Simulation summary

non-crystalline SiO<sub>2</sub> carrying 4.1 OH per nm² of surface, C atom (in a molecule with no bond to the surface; bonded to O and Ru; C-O 1.14 Å, C-Ru 1.93 Å; one of 2 alike) of intact adsorbed tricarbonyl(1,3-cyclohexadiene)ruthenium, surface coverage 0.69 nm⁻² by r2SCAN ΔSCF on r2SCAN+rVV10 geometries (remark: not checked against measurements; one small patch, and a learned potential made the glass; the surface is metastable, as it has a lower form) → core-level C 1s binding-energy shift (relative to C bonded to O and Ru in gaseous Ru(chd)(CO)3) -0.28 eV, initial-state part of the C 1s shift (relative to C bonded to O and Ru in gaseous Ru(chd)(CO)3) 0.33 eV, final-state (screening) part of the C 1s shift (relative to C bonded to O and Ru in gaseous Ru(chd)(CO)3) -0.61 eV